{"compound": "orthorhombic Ni₂Si", "space_group": "Pnma", "system": "Mg interstitial migration, b is the shortest and c the longest lattice vector", "method": "r2SCAN meta-GGA", "Bader charge of Mg in the lowest-energy configuration [e]": 1.63, "μ(Mg) in the lowest-energy state [μB]": 0, "relaxation volume in the lowest-energy state [Å3]": 25.0, "shortest Mg–Si interatomic distance in the most stable configuration [angstrom]": 2.55, "shortest Mg–Ni interatomic distance in the most stable configuration [angstrom]": 2.59}
{"compound": "clean Cu₂O(111)", "system": "surface Cu atom (bonded to O, and to Cl of the adsorbate; 0.8 Å below the adsorbate-free surface's top heavy atom; one of 2 alike) beside reacted Si2Cl6 (split into Cl4Si2 (on Cu and O) and 2 × Cl (on Cu)), adsorption density 0.81 nm⁻²", "method": "PBEsol ΔSCF on r²SCAN+rVV10 geometries", "remark": "its lab check passed, but had no case like this; another termination may be more stable; the surface is metastable, as it has a lower form; other products may be lower; less sure for a transition metal in a compound", "ΔBE(Cu 2p3/2) vs. the substrate peak [eV]": 0.11}
{"compound": "cubic Mo", "space_group": "Im3̄m", "system": "pair of substitutional Al and Ti atoms on the Mo sublattice, 108-atom host supercell", "method": "RPBE on rescaled r²SCAN geometries", "remark": "the same calculation in r2SCAN missed its lab check on indium's pairs in Cu and Ag", "binding energy of the lowest-energy configuration found (positive = attractive) [eV]": -0.011}
{"compound": "tetragonal ordered AlSb₀.₅As₀.₅", "space_group": "P4̄m2", "system": "Sn_{As} center, chemically ordered alloy", "method": "r²SCAN+rVV10", "remark": "this charge state isn't settled", "Bader charge of the Sn atom in charge state +1 [e]": -1.39}
{"compound": "H2 adsorbed on hydroxylated monoclinic HfO2(001), with 7.6 bridging OH per nm²", "system": "coverage 0.95 per nm², intact", "method": "r²SCAN+rVV10", "E_def(surface) [eV]": 0.01, "molecular deformation energy on adsorption [eV]": 0.00, "interaction energy of the strained adsorbate and surface in the distortion/interaction analysis [eV]": -0.14, "ΔEc,nl on adsorption (nonlocal dispersion term) [eV]": -0.06, "change in zero-point energy upon adsorption [eV]": 0.08, "highest harmonic vibrational frequency of the adsorbate [1/cm]": 4318}
{"compound": "RhCl(CO)2(a) → RhCl(CO)(a) + CO(a) on hydrogen-precovered rhodium (211) at 11.2 H nm⁻²", "system": "in-plane cell area 1.07 nm²", "method": "r²SCAN+rVV10//rev-vdW-DF2", "remark": "the same calculation in rev-vdW-DF2 missed its lab check on clean surfaces' barriers; the barrier may be too high, as the path starts above the reactants' lowest state; any barrier to entering the layer is left out; the slab's lower magnetic state isn't used", "ETS relative to the gas-phase reactant [eV]": -4.00}
{"compound": "single Mg adatom at an A step (with a square microfacet) of Zn(0001)", "method": "transition-state theory on PBEsol with r²SCAN+rVV10's prefactor", "remark": "the same calculation in r2SCAN+rVV10 missed its lab check on barriers; the prefactor is assumed, and may be tenfold off; only a scale, as the barrier is under 3 kT", "step-down rate per path via exchange with a step-edge atom at 25 °C [s⁻¹]": 2.2e+12, "step-down rate per path via exchange with a step-edge atom at 100 °C [s⁻¹]": 2.4e+12, "step-down rate per path via exchange with a step-edge atom at 250 °C [s⁻¹]": 2.6e+12, "step-down rate per path via exchange with a step-edge atom at 400 °C [s⁻¹]": 2.7e+12}
{"compound": "fcc Ni", "system": "nearest-neighbor Va_{Ni}–Re_{Ni} pair, most stable configuration on the diffusion path", "method": "DFT (PBEsol)", "remark": "a rival form or path lies close; the same calculation in RPBE missed its lab check", "lowest eigenvalue of the elastic dipole tensor (positive for lattice expansion) [eV]": 0.2, "second-largest principal component of the elastic dipole tensor (positive if the defect expands the lattice) [eV]": 0.4, "largest principal value of the elastic dipole tensor (positive for lattice expansion) [eV]": 0.4}
{"compound": "Si dangling bond back-bonded to three C atoms near the Al₂O₃/4H-SiC(0001) interface", "system": "0.8 Å into the 4H-SiC from interface 1, the Si face, (0001), of 4H-SiC against Al2O3, total charge 0, reaction: Si-H → H in one of that atom's back bonds", "method": "HSE06 hybrid DFT", "remark": "one path at one site in one model; this method missed its lab check", "Ea,fwd [eV]": 3.37, "activation energy of the reverse reaction [eV]": 0.17, "ΔE = E_final − E_initial [eV]": 3.20}
{"compound": "clean (0001)-oriented α-Al₂O₃ slab", "system": "reaction AlCl3* + pyridine(g) → AlCl3(py)* (py = pyridine) at a top Al atom (originally bonded to 3 O), A = 1.37 nm² per surface cell", "method": "HSE06-D3(BJ)//r²SCAN+rVV10", "remark": "not checked against measurements; a state may be metastable", "energy of reaction for ligand uptake [eV]": 1.04}
{"compound": "one C atom on free-standing graphene with a divacancy rebuilt as three pentagons and three heptagons", "system": "where it lands", "method": "rev-vdW-DF2 on r²SCAN+rVV10 geometries", "remark": "bonds of the sheet break open; the spin state depends on the k-mesh", "net spin magnetisation [μB]": 0.82}
{"compound": "the reaction AlI3* + CuI* → AlI4* + Cu* on Al/Cu-terminated η2-CuAl(001) (axes b < c < a)", "method": "RPBE//rev-vdW-DF2", "remark": "this method puts whole depositions too far uphill", "reaction energy with each species adsorbed separately [eV]": 0.67}
{"compound": "amorphous HfO₂ film on amorphous InGaZnO₄", "system": "added Si atom (bonded to 4 O at 1.59 to 1.67 Å; 3.4 Å into the amorphous InGaZnO4 from the interface) at Si on Ga's site with added H (charge +2; 2.6 Å into the amorphous InGaZnO4 from the interface) in a stack", "method": "PBEsol ΔSCF on HSE06 geometries", "remark": "atoms' shifts narrowly missed their lab check; one small model of the interface; includes a wider rearrangement of the stack", "Si 2p BE vs. amorphous InGaZnO₄ VBM (calibrated to one measured line) [eV]": 100.76}
{"compound": "gaseous CF2Br2", "system": "name: dibromodifluoromethane", "method": "binary-encounter-Bethe (BEB) theory on G0W0 levels//ωB97X-D3(BJ)", "remark": "not checked against measurements", "energy of the electron-impact ionisation cross-section maximum [eV]": 78}
{"compound": "clean RuAl(110)", "system": "surface Ru atom (bonded to H, 6 Al and 4 Ru, and to C of the adsorbate; 0.1 Å above the adsorbate-free surface's top heavy atom) beside intact adsorbed CoCp2, adsorption density 1.00 nm⁻²", "method": "r²SCAN+rVV10", "remark": "partly dissociated, with a bond stretched by over 18%; may be in another magnetic state; at best metastable, as a reacted form is lower", "ruthenium–hydrogen bond length [angstrom]": 1.79, "minimum Ru–Al bond length [angstrom]": 2.58, "largest bond length d(Ru–Al) [angstrom]": 2.66, "shortest Ru–Ru bond [angstrom]": 2.95, "length of the longest ruthenium–ruthenium bond [angstrom]": 3.03, "d(Ru–C_ads) [angstrom]": 2.13}
{"compound": "bare Pt(111) slab", "system": "recoil ejection of Pt from the surface, surface-normal outward recoil of the topmost Pt (9 Pt-Pt bonds to the surface), lateral cell 0.80 nm², 0 K", "method": "RPBE on r²SCAN geometries", "remark": "the same calculation in r2SCAN missed its lab check on differences between elements' cohesive energies", "unrelaxed binding energy of Pt (cost of removal as a neutral atom, all atoms fixed) [eV]": 5.87}
{"compound": "near-interface indium dangling bond (backed by two phosphorus atoms and one oxygen atom) in a stack of Al₂O₃ on indium-terminated InP(001)", "system": "0.4 Å into the InP from interface 2, the lower cation-terminated (001) face of InP against Al2O3, total charge 0, reaction: In• + NH3 → In-NH2 + H", "method": "RPBE + transition-state theory with a kT/h prefactor", "remark": "one path at one site in one model; the released atom ends up bonded, not free; not checked against measurements", "log10 of the backward rate constant in s⁻¹, including ZPE correction, at 125 °C": 4.1, "log10 of the backward rate constant in s⁻¹, including ZPE correction, at 400 °C": 7.9}
{"compound": "the aqueous cleavage of the Si-C bond of Si(OH)3-CH3 (a cluster model of a low-k organosilicate) by acid hydrolysis with H3O⁺", "system": "2 further explicit waters, etchant at 1 mol/L, dissociative path", "method": "ωB97M-V/C-PCM//B3LYP-D4", "remark": "this method missed its lab check; in ωB97M-V/SMD it lies below a neighboring minimum, so is no barrier from that side; probably too high, as the hydronium must stay beside the bond", "Gibbs free energy of the second transition state (H transfer) relative to the separated reactants at 25 °C [kJ/mol]": 124.6}
{"compound": "MgO", "space_group": "Fm-3m", "system": "Sc on Mg's site next to interstitial H, in its lowest form at each charge", "method": "r2SCAN meta-GGA", "remark": "the pair may not be bound; not checked against measurements", "(+2/0) charge transition level above the VBM [eV]": 3.15, "linear pressure coefficient of ε(+2/0) − E_VBM [meV/GPa]": 0, "pressure coefficient of the (+2/0) transition level relative to the conduction band, as depth below the CBM [meV/GPa]": 61}
{"compound": "fluorinated monoclinic ZrO₂(1̄11) surface at a F coverage of 18.0 nm⁻²", "system": "reaction Zr* + 4 F* + 2 Hdmae(g) → Zr vacancy + ZrF2(dmae)2(g) + 2 HF(g) (dmae = 2-dimethylaminoethoxide) at a top Zr atom (originally bonded to 6 F; already out on the surface, 6.4 Å from its lattice site), rebuilt surface geometry, in-plane cell area 1.33 nm²", "method": "RPBE//r²SCAN+rVV10", "remark": "r2SCAN+rVV10 missed its lab check on which materials etch; the surface has many rebuilt forms, and lower ones may exist; the surface is metastable, as it has a lower form", "net reaction energy per atom removed [eV]": 1.65}
{"compound": "bilayer of SnSSe (S-Sn-Se from the bottom) on SnS₂ in AbC BaC stacking", "system": "stacking notation starts at the bottom, capitals mark anions, common in-plane lattice imposed on the layers", "method": "r²SCAN+rVV10", "remark": "not checked against measurements", "valence band maximum at the Γ point with respect to the top-surface vacuum level [eV]": -6.231, "wavefunction weight on layer 1 from the bottom at the valence band edge Ev [%]": 0.00, "wavefunction weight on layer 2 from the bottom at the valence band edge Ev [%]": 100, "vacuum-aligned CBM at M (top-side vacuum reference) [eV]": -5.034, "layer 1 character of the conduction-band minimum (bottom layer = 1) [%]": 41, "layer 2 character of the conduction-band minimum (bottom layer = 1) [%]": 59}
{"compound": "bare monoclinic ZrO2(-111)", "system": "surface Zr atom (bonded to 5 O, and to O of the adsorbate; 1.1 Å below the adsorbate-free surface's top heavy atom) beside intact adsorbed CF3COOH, coverage 0.75 per nm²", "method": "HSE06 ΔSCF on r²SCAN+rVV10 geometries", "remark": "its lab check passed, but had no case like this; its calibration, in a metal, may not carry over; at best metastable, as a reacted form is lower; a bond of the surface opens; less sure for a transition metal in a compound", "Zr 3d5/2 BE (vs. E_vac of the adsorbate-free surface, one-point calibration to experiment) [eV]": 186.71}
{"compound": "[Mg(HSO₄)(H₂O)₅]⁺(aq) = [Mg(SO₄)(H₂O)₅](aq) + H⁺(aq)", "system": "ligand, in any protonation state: sulfate", "method": "ωB97M-V/SMD//B3LYP-D4 with no outer waters and a literature proton hydration energy", "remark": "this method missed its lab check; the method's mean absolute error on like measurements is 4.1 log units", "−log Ka at 25 °C": -3.0, "ΔrG⦵(25 °C) [kJ/mol]": -17.2}
{"compound": "oxygen interstitial near the interface between orthorhombic Hf₀.₅Zr₀.₅O₂(100) and amorphous SiO₂", "system": "on the a-SiO₂ side, 1.0 Å from interface 2, bonds: 1 O at charge +2, 1 Hf and 1 Si at charge -2", "method": "HSE06 hybrid DFT", "remark": "one site in one model; a metastable level; includes a wider rearrangement of the stack; this method missed its lab check", "defect charge transition energy (+1/0) above the valence band edge of orthorhombic Hf₀.₅Zr₀.₅O₂ [eV]": 2.83, "(+1/0) transition level below the conduction band minimum of orthorhombic Hf₀.₅Zr₀.₅O₂ [eV]": 2.74, "+1/0 CTL referenced to the VBM of amorphous SiO₂ [eV]": 3.30, "E_CBM(a-SiO₂) − ε(+1/0) [eV]": 4.17}
{"compound": "hydroxyl-covered wurtzite-type ZnO(0001) bearing 5.6 bridge-bonded OH groups per square nanometer", "system": "C atom (bonded to O and Mo, and to O of the surface) of intact adsorbed Mo(CO)6, adsorption density 0.92 nm⁻²", "method": "r²SCAN on r²SCAN+rVV10 geometries", "remark": "the slab has an unscreened polarization field; a bond of the surface opens; less sure, as electrons probably drifted into a level that the hole pulls down", "Bader charge on C in the core-hole state, including the charge of the hole [e]": 0.40, "adsorbate's uptake of Bader electrons in response to core ionisation (overstates the charge transfer)": 0.80}
{"compound": "P_Ti substitutional defect at the (101) twin boundary in C54-type TiSi₂", "system": "solute coverage of one atom per 0.80 nm², a < b < c setting", "method": "DFT (PBEsol)", "remark": "not checked against measurements", "Δ(2γ_int) per solute atom in the Rice-Wang model, solute at its most stable site on either fracture surface (negative = embrittling) [eV]": -2.68}
{"compound": "monoclinic InGaZnO₄", "space_group": "P2/m", "system": "vanadium replacing Ga, Ga and Zn ordered in rows, charge 0, spin 1, about Cs symmetry, nucleus: Ga with 5 O at 1.87 to 2.15 Å, 3.09 Å from the atom with the most spin", "method": "PBEsol on HSE06 geometries", "remark": "the isotropic part lacks core polarization", "Fermi contact term for ⁶⁹Ga [MHz]": 108, "⁶⁹Ga anisotropic hyperfine parameter b (A∥ = a + 2b) [MHz]": 1.22}
{"compound": "H-precovered Ir(211) (5.5 H per nm²) with adsorbed Ir(CH₂CHCH₂)(CO)₃", "system": "lateral cell area: 1.82 nm²", "method": "optB88-vdW//rev-vdW-DF2", "remark": "the same calculation in rev-vdW-DF2 missed its lab check on clean surfaces; an adsorbed state may be short-lived; it may split as it lands", "adsorption energy (negative values indicate binding) [eV]": -3.00, "change in adsorption energy relative to the clean surface (positive = weaker binding) [eV]": 0.84}
{"compound": "clean ZrN(100) surface", "system": "ordered monolayer of the thiol C12H26S (R-SH → RS* + ½ H2, R = dodecyl), surface density 3.82 molecules per nm², 2 in each cell", "method": "rev-vdW-DF2", "remark": "this kind of calculation missed its lab check; such changes were mostly too negative", "coating-induced work function change [eV]": 0.93}
{"compound": "the first transition state in the aqueous cleavage of the Mo-N bond of MoO2(OH)-NHMoO2OH (a cluster model of the oxidised surface of a nitride of Mo) by HO2⁻ (keeping its O-O bond)", "system": "3 further explicit waters, etchant at 1 mol/L, a path on which the metal first binds the new group; at this point: Mo-O forms", "method": "ωB97M-V/SMD//B3LYP-D4", "Wiberg bond index of the Mo–N bond to the leaving group": 0.49, "IAO net charge q(Mo) of the central atom [e]": 1.84, "IAO partial charge of the leaving nitrogen atom [e]": -0.96, "Wiberg bond index of the forming Mo–O bond": 0.04}
{"compound": "monolayer h-BN", "system": "reaction NH3 → NH2* + H* (dissociative adsorption), 1.35 nm² cell", "method": "r²SCAN+rVV10", "remark": "this method missed its lab check on barriers", "activation energy Ea measured from the adsorbed state [eV]": 1.80, "transition-state energy relative to the separated reactants [eV]": 1.66, "reverse barrier height [eV]": 0.09, "overall energy barrier (largest rise from any state to a subsequent one) [eV]": 1.80}
{"compound": "Hf-doped Zn₂SnO₄ (P₄₁₂₂), 6.25% Hf_Zn, 1.5×10²¹ cm⁻³", "system": "dopants: neutral and periodic, site neighbors: 6 O, lattice: undoped r2SCAN, site symmetry: 2, SOC: off", "method": "HSE06 on r²SCAN geometries", "remark": "this method missed its lab check; another form is close in energy, and other methods may prefer it", "calculated bandgap shift of the undoped host with the same number of added electrons and a uniform compensating background [eV]": -0.282, "upward shift of the absorption onset energy (pristine host, same electron density, uniform neutralising background) [eV]": 1.789, "electron optical mass in the jellium-doped pure host at equal carrier density [m0]": 0.537, "bare plasma frequency ωp of the dopant-free host with equally many electrons in jellium [eV]": 2.82}